First-principles data

Q: What does the study of adsorption in HSE06 (starting from r2SCAN's structures) give for the (001) surface plane of monoclinic In2O9Sr3U (space group P21/c, monoclinic)?
A: The adsorption energy of H by HSE06 is -1.09 eV.

Task: estimate the the study of adsorption in HSE06 (starting from r2SCAN's structures) result for the (102) surface plane of tetragonal BeFPSr (space group P4/nmm, tetragonal).
Answer: adsorption energy of H by HSE06 1.18 eV

Task: estimate the the study of adsorption in HSE06 (starting from r2SCAN's structures) result for the (001) surface plane of triclinic Pd13S2 (space group P-1, triclinic).
Answer: adsorption energy of H by HSE06 -0.60 eV, adsorption energy of S by HSE06 -1.279 eV and adsorption energy of H less that of S by HSE06 0.68 eV

Q: What does the study of adsorption in HSE06 (starting from r2SCAN's structures) give for the (010) surface of CsSCN (space group Pnma)?
A: The adsorption energy of H by HSE06 is 1.45 eV.

Q: What does the study of adsorption in HSE06 (starting from r2SCAN's structures) give for the (010) surface plane of orthorhombic HfNTi3 (space group Pmn21, orthorhombic)?
A: The adsorption energy of H by HSE06 is -1.22 eV.

Task: estimate the the study of adsorption in HSE06 (starting from r2SCAN's structures) result for the (010) surface plane of orthorhombic bismuth oxysulfide (space group Pnnm, orthorhombic) (remark: at this coverage).
Answer: adsorption energy of H by HSE06 0.83 eV

Q: What does the study of adsorption in HSE06 (starting from r2SCAN's structures) give for the (11-20) surface of CdAlSbTe (space group R3m)?
A: The adsorption energy of H by HSE06 is 0.39 eV.

Task: estimate the the study of adsorption in HSE06 (starting from r2SCAN's structures) result for the (0001) surface plane of hexagonal Al3C5Zr3 (space group P63/mmc, hexagonal) (remark: on one of two sides that nearly tie).
Answer: adsorption energy of H by HSE06 -1.05 eV

Q: What does the study of adsorption in HSE06 (starting from r2SCAN's structures) give for the (110) surface of HfZr2Sb (space group I-4)?
A: The adsorption energy of H by HSE06 is -1.29 eV, the adsorption energy of OH by HSE06 is -2.381 eV and the adsorption energy of H less that of OH by HSE06 is 1.09 eV.

Q: What does the study of adsorption in HSE06 (starting from r2SCAN's structures) give for the (100) surface plane of monoclinic C3Zr4 (space group C2/m, monoclinic)?
A: The adsorption energy of H by HSE06 is -1.43 eV, the adsorption energy of Cl by HSE06 is -3.24 eV and the adsorption energy of H less that of Cl by HSE06 is 1.81 eV.

Task: estimate the the study of adsorption in HSE06 (starting from r2SCAN+rVV10's structures) result for the (010) surface plane of orthorhombic Ge2SSe (space group Pmc21, orthorhombic) (remark: at this coverage).
Answer: adsorption energy of H by HSE06 1.16 eV

Task: estimate the the study of adsorption in HSE06 (starting from r2SCAN's structures) result for the (11-20) surface of PtAg6 (space group R-3m).
Answer: adsorption energy of H by HSE06 -0.424 eV, adsorption energy of CO by HSE06 -1.58 eV and adsorption energy of H less that of CO by HSE06 1.15 eV